Computed values

* TiCl2 (P-3m1): r2SCAN, from the Fermi surface mean plasma energy ħω_p from r²SCAN 3.56 eV
* Sn4As (R-3m): r2SCAN, from the Fermi surface mean plasma energy ħω_p from r²SCAN 6.49 eV
* LuTe₂ (#164): r2SCAN, from the Fermi surface mean plasma energy ħω_p from r²SCAN 4.04 eV
* In₅SnTe₆ (#164): r2SCAN, from the Fermi surface mean plasma energy ħω_p from r²SCAN 3.98 eV
* TiIn₂ (#191): r2SCAN, from the Fermi surface mean plasma energy ħω_p from r²SCAN 4.13 eV
* 3R-NbS2 (R3m): r2SCAN, from the Fermi surface mean plasma energy ħω_p from r²SCAN 2.87 eV
* anti-CdI2-type Ti2O (P-3m1): r2SCAN, from the Fermi surface mean plasma energy ħω_p from r²SCAN 3.82 eV
* Te₄I (#166): r2SCAN, from the Fermi surface mean plasma energy ħω_p from r²SCAN 6.67 eV
* As₂Te (#164): r2SCAN, from the Fermi surface mean plasma energy ħω_p from r²SCAN 10.71 eV
* SbTe4 (R-3m): r2SCAN, from the Fermi surface mean plasma energy ħω_p from r²SCAN 7.47 eV
* Ag₂Te₅ (#166): r2SCAN, from the Fermi surface mean plasma energy ħω_p from r²SCAN 6.09 eV
* TiHg₂ (#164): r2SCAN, from the Fermi surface mean plasma energy ħω_p from r²SCAN 3.97 eV